Calculated properties

ScZnVO4 in Imma, neutral Sc-on-V antisite, 28-atom cell / AM05 / N(E) within ~0.4 eV of EF 0.305 states/eV per atom / spin polarization ratio near the Fermi energy 96.57 % / net magnetic moment of the simulation cell (spin only) 5.996 μ_B / maximum atom-resolved spin moment 1.701 μ_B
tetragonal Zn2WTi3 in P4/mmm, Au_Zn, 1 out of 8 / r²SCAN+rVV10 / N(E) within ~0.4 eV of EF 0.830 states/eV per atom